Computed values

Sr4PdAu (space group C2/c), 197Au Mössbauer parameters | r2SCAN+rVV10 | electric quadrupole splitting at the gold nucleus: 0.64 mm/s | gold electric field gradient (V_zz): 6.01 ×10²¹ V/m² | EFG asymmetry parameter η at the Au site: 0.05
La8RuAu2 (space group C2/m), 197Au Mössbauer parameters | r2SCAN meta-GGA | electric quadrupole splitting at the gold nucleus: 1.74 mm/s | gold electric field gradient (V_zz): 16.3 ×10²¹ V/m² | EFG asymmetry parameter η at the Au site: 0.15
FeIrZn (space group Cmcm), 193Ir Mössbauer parameters | r2SCAN meta-GGA | electric quadrupole splitting at the iridium nucleus: -1.37 mm/s | iridium electric field gradient (V_zz): -8.40 ×10²¹ V/m² | EFG asymmetry parameter η at the Ir site: 0.60
Rb2AuI8 (space group C2/m), 197Au Mössbauer parameters | r2SCAN+rVV10 | electric quadrupole splitting at the gold nucleus: 1.74 mm/s | gold electric field gradient (V_zz): 16.4 ×10²¹ V/m² | EFG asymmetry parameter η at the Au site: 0.08
Hf2IrGe2 (space group C2/m), 193Ir Mössbauer spectrum | r2SCAN meta-GGA | electric quadrupole splitting at the iridium nucleus: 2.22 mm/s | iridium electric field gradient (V_zz): 12.6 ×10²¹ V/m² | EFG asymmetry parameter η at the Ir site: 0.95
Mg2MnIrO6 (space group R3), 193Ir Mössbauer parameters | r2SCAN meta-GGA | electric quadrupole splitting at the iridium nucleus: 2.56 mm/s | iridium electric field gradient (V_zz): 16.6 ×10²¹ V/m² | EFG asymmetry parameter η at the Ir site: 0.00
Na3Cd2IrO6 (space group C2/m), 193Ir Mössbauer parameters | r2SCAN meta-GGA | electric quadrupole splitting at the iridium nucleus: 2.25 mm/s | iridium electric field gradient (V_zz): 14.6 ×10²¹ V/m² | EFG asymmetry parameter η at the Ir site: 0.06
Ta4W3Ir (space group Pmmm), 193Ir Mössbauer parameters | r2SCAN meta-GGA | electric quadrupole splitting at the iridium nucleus: 3.71 mm/s | iridium electric field gradient (V_zz): 24.0 ×10²¹ V/m² | EFG asymmetry parameter η at the Ir site: 0.11
TlAuI2Br6 (space group P-1), 197Au Mössbauer spectrum | r2SCAN+rVV10 | electric quadrupole splitting at the gold nucleus: -0.55 mm/s | gold electric field gradient (V_zz): -5.04 ×10²¹ V/m² | EFG asymmetry parameter η at the Au site: 0.39
CaAc2IrO6 (space group P21/c), 193Ir Mössbauer parameters | r2SCAN meta-GGA | electric quadrupole splitting at the iridium nucleus: -5.28 mm/s | iridium electric field gradient (V_zz): -31.6 ×10²¹ V/m² | EFG asymmetry parameter η at the Ir site: 0.73
TiIrPdAl (space group I-4m2), 193Ir Mössbauer parameters | r2SCAN meta-GGA | electric quadrupole splitting at the iridium nucleus: -1.68 mm/s | iridium electric field gradient (V_zz): -10.9 ×10²¹ V/m² | EFG asymmetry parameter η at the Ir site: 0.00
Mn4AuGaC2 (space group P-6m2), 197Au Mössbauer parameters | r2SCAN meta-GGA | electric quadrupole splitting at the gold nucleus: -1.84 mm/s | gold electric field gradient (V_zz): -17.3 ×10²¹ V/m² | EFG asymmetry parameter η at the Au site: 0.00
Sc3AuN (space group C2/c), 197Au Mössbauer parameters | r2SCAN meta-GGA | electric quadrupole splitting at the gold nucleus: -1.20 mm/s | gold electric field gradient (V_zz): -11.3 ×10²¹ V/m² | EFG asymmetry parameter η at the Au site: 0.02
Ti3Ir2Au3 (space group P-62m), 197Au Mössbauer parameters | r2SCAN meta-GGA | electric quadrupole splitting at the gold nucleus: 2.15 mm/s | gold electric field gradient (V_zz): 19.7 ×10²¹ V/m² | EFG asymmetry parameter η at the Au site: 0.41
LaIrZnAl (space group R3m), 193Ir Mössbauer parameters | r2SCAN meta-GGA | electric quadrupole splitting at the iridium nucleus: 5.26 mm/s | iridium electric field gradient (V_zz): 34.1 ×10²¹ V/m² | EFG asymmetry parameter η at the Ir site: 0.00
Ni4IrCu3 (space group P2/c), 193Ir Mössbauer parameters | r2SCAN meta-GGA | electric quadrupole splitting at the iridium nucleus: -0.09 mm/s | iridium electric field gradient (V_zz): -0.52 ×10²¹ V/m² | EFG asymmetry parameter η at the Ir site: 0.71